As measured, bulk SrSnO3 (Pnma) has a band gap of 3.93 eV. PBEsol gives the (110) surface of SrSnO3 (Cmcm) (9.2 Å film) a computed band gap of 1.82 eV.

PET-OMAD-S (machine-learned potential) predicts that tantalum vanadium tungsten carbide (Ta4V5WC5) (P3m1, No. 156) has a shear modulus (Hill average) of 101.9 GPa, a Young's modulus (Hill average) of 266.8 GPa, an elastic constant C11 of 443.2 GPa, an elastic constant C12 of 130.2 GPa, an elastic constant C13 of 137.7 GPa and an elastic constant C33 of 407.5 GPa.

r2SCAN+D3(BJ) predicts that Ta3TeSe5 (Cm, No. 8) has a bulk modulus of 41 GPa.

r2SCANh predicts that calcium ruthenium oxide (Ca2Ru3O8) (P1, No. 1) has a computed widest gap near the Fermi level of 1.014 eV, a computed gap between filled and empty levels of 1.014 eV and a largest spin moment on one atom of 1.303 μB.

r²SCAN gives the (11-20) surface plane of intermetallic Ni2Ga2Al (P-3m1, No. 164) (t_film = 4.0 Å) a computed band gap of 0.00 eV.

SevenNet-l3i5 (machine-learned potential) predicts that scandium nickel silicide (Sc2Ni6Si) (C2/m, No. 12) has a shear modulus (Hill average) of 46.76 GPa, a Young's modulus (Hill average) of 127.4 GPa, a Poisson's ratio (Hill average) of 0.362, a longitudinal speed of sound in a polycrystal of 5.720 km/s, a transverse speed of sound in a polycrystal of 2.661 km/s and an elastic Debye temperature of 378.1 K.

B3PW91 predicts that the point defect Bi_S (5-fold site) in barium lanthanum silver sulfide (BaLaAgS3) (Cmcm, No. 63) (1 out of 18) (remark: doubtful) has a computed widest gap near the Fermi level of 0.957 eV and a computed gap between filled and empty levels of 0.957 eV.

HSE06 predicts that the (100) surface plane of sodium lithium chromium oxide (NaLi2CrO4) (I-42m, No. 121) (t_film = 7.5 Å) has a largest spin moment on one atom of 0.901 μB.

PBEsol predicts that the point defect Pb_Ge in stannite-type HgCu2GeS4 (1 out of 4) has a computed gap between filled and empty levels of 0.033 eV.

PBEsol predicts that Sr3MgIn (Cmcm) has a computed band gap of 0.00 eV.

PBEsol gives a neutral Se vacancy (next to 6 Pb) in Pb2CdSe3 (P-3m1) (24-atom cell, from the pure elements) a formation energy of 2.05 eV.

r²SCAN predicts that the point defect Hf_Nb in intermetallic Y2NbIr3 (P63/mmc, No. 194) (1 out of 6) has a substitution energy of -0.57 eV.

MS-B86bl gives L12 Ni3Si a density of states within about 0.4 eV of the Fermi level of 0.586 states/eV per atom.

PBEsol predicts that intermetallic Rh7Pt5 (C2/m, No. 12) has a bulk modulus of 293 GPa.

r2SCAN+D3(BJ)-ATM+SOC gives the (100) surface plane of titanium tantalum nitride (Ti4TaN4) (I4/m, No. 87) (t_film = 6.6 Å) a density of states within about 0.2 eV of the Fermi level of 0.482 states/eV per atom.

PBEsol gives a (100) surface slab of intermetallic TiVAl2 (thickness ≈ 8 Å, indexed as {110} in the underlying tetragonal cell, Ga substituted for the outermost Al) a work function of 4.19 eV.

LDA gives intermetallic MgScPt (Pnma, No. 62) a density of states within about 0.4 eV of the Fermi level of 0.655 states/eV per atom.

vdW-DF3-opt1 predicts that Zn3CdSe2Te2 (R3m, No. 160) has a hole mass (harmonic mean over directions) of 0.150 m_e.

PBEsol gives the (110) surface plane of intermetallic Mg5Hf3 (P4/mmm, No. 123) (t_film = 4.4 Å) a surface energy of 1.17 J/m².

SCAN+rVV10 predicts that the point defect I_Se in cadmium mercury selenide (CdHg3Se4) (I-42m, No. 121) (1 out of 16) (remark: doubtful: it includes the strain energy of another functional's geometry) has a substitution energy of 0.03 eV.

TM predicts that the (010) surface plane of intermetallic Ag2Al (P21/m, No. 11) (t_film = 10.4 Å) has a work function of 4.15 eV.

LAK predicts that intermetallic RhNiZn2 (Fm-3m, No. 225) has a density of states within about 0.4 eV of the Fermi level of 0.351 states/eV per atom.

HSE12 predicts that the (110) surface plane of intermetallic Nb3Ir4Zn (P4/mmm, No. 123) (t_film = 4.0 Å) has a computed band gap of 0.00 eV.

LDA gives Pb substituting for In in MgRh3In2 (P4/mmm) (1 in 8) (remark: doubtful: the average over energy may be far from the value at the Fermi level itself, and can even change the other way) a density of states within about 0.4 eV of the Fermi level of 0.319 states/eV per atom.